InBi (P4/mmm) by PBEsol+D3(BJ) → calculated E_gap 0.00 eV